Simulation summary

According to HSE12s, the (101) face of RhPdBi<sub>4</sub> [P4/mmm] (11.6 Å thin film) has a calculated band gap of 0.00 eV.